According to optB88-vdW//r2SCAN+rVV10, the reaction [C2H5O]* + Mo(CO)6 → [C2H5O]Mo(CO)5* + CO at a full inhibitor layer of ethanol (bound by EtOH + OH* → C2H5O* + H2O; 5.4 per nm²), less one molecule per cell, on non-crystalline Al2O3 with 7.2 surface OH groups per square nanometer (1.11 nm² cell) (remark: not checked against measurements; one patch of a glass that a learned potential made; the slab has a lower form) has a saddle-point energy relative to the isolated reactants of 0.83 eV, a reaction barrier from the adsorbed state of 1.78 eV, an adsorbed-product state energy with respect to the isolated reactants of 0.30 eV and an E(separated products) − E(separated reactants) of 0.31 eV.
At the HSE06-D3(BJ)//r2SCAN+rVV10 level, the reaction O-[C3H9Si]* + HfCpCl3 → O-Hf(C5H5)Cl2* + [C3H9Si]Cl (HfCpCl3 = trichloro(cyclopentadienyl)hafnium) at a full inhibitor layer of (dimethylamino)trimethylsilane (bound by SiMe3(NMe2) + H* → SiC3H9* + C2H7N; 2.8 per nm²), less one molecule per cell, on non-crystalline SiO2 with 4.1 surface OH groups per square nanometer (1.45 nm² cell) (remark: not checked against measurements; one patch of a glass that a learned potential made; the slab has a lower form) shows a saddle-point energy relative to the isolated reactants of 1.22 eV, a reaction barrier from the adsorbed state of 2.09 eV, an adsorbed-product state energy with respect to the isolated reactants of 0.09 eV and an E(separated products) − E(separated reactants) of -0.14 eV.
According to rev-vdW-DF2//r2SCAN+rVV10, the reaction Ru(tmm)(CO)3 → Ru(tmm)(CO)2* + CO* (Ru(tmm)(CO)3 = tricarbonyl(trimethylenemethane)ruthenium) at a full inhibitor layer of butylamine (bound by BuNH2 → C4H10N* + ½ H2; 2.5 per nm²), less one molecule per cell, on clean (0001) facet of Ru (1.57 nm² cell) (remark: not checked against measurements) has a saddle-point energy relative to the isolated reactants of -3.27 eV, a reaction barrier from the adsorbed state of 0.12 eV, a ΔETS = ETS(with inhibitor) − ETS(without inhibitor), best site on each surface of 0.07 eV and an adsorbed-product state energy with respect to the isolated reactants of -3.56 eV.
At the r2SCAN+rVV10 level, the reaction [C4H9S]* + Hf(MeCp)2Me2 → Me* + [C4H9S]Hf(MeCp)2Me (Hf(MeCp)2Me2 = dimethylbis(methylcyclopentadienyl)hafnium) at a full inhibitor layer of butanethiol (bound by BuSH + OH* → C4H9S* + H2O; 3.3 per nm²), less one molecule per cell, on non-crystalline HfO2 with 6.7 surface OH groups per square nanometer (1.19 nm² cell) (remark: not checked against measurements; one patch of a glass that a learned potential made) shows a saddle-point energy relative to the isolated reactants of 0.41 eV, a reaction barrier from the adsorbed state of 1.29 eV, an adsorbed-product state energy with respect to the isolated reactants of 0.42 eV and an E(separated products) − E(separated reactants) of 1.58 eV.
According to rev-vdW-DF2//r2SCAN+rVV10, the reaction N-H* + MoO2Cl2 → N-MoO2Cl* + HCl at a full inhibitor layer of pinacolborane (bound by HBpin + H* → BC6H12O2* + H2; 1.7 per nm²), less one molecule per cell, on amorphous Si3N4 film surface with NH2 and NH site densities of 4.3 and 4.3 nm⁻², respectively (1.16 nm² cell) (remark: not checked against measurements; its edge-sharing tetrahedra may be unusually reactive; one patch of a glass that a learned potential made; the slab has a lower form) has a saddle-point energy relative to the isolated reactants of -0.08 eV, a reaction barrier from the adsorbed state of 1.20 eV, an adsorbed-product state energy with respect to the isolated reactants of -0.46 eV and an E(separated products) − E(separated reactants) of -0.01 eV.
According to r2SCAN+rVV10, the reaction Mo(NMe2)4 → Mo(NMe2)3* + NMe2* (Mo(NMe2)4 = tetrakis(dimethylamido)molybdenum) on clean (110) facet of W (1.13 nm² cell) (remark: this method missed its lab check on barriers; a higher saddle may lie on the way; other bonds change too) has a saddle-point energy relative to the isolated reactants of -4.81 eV.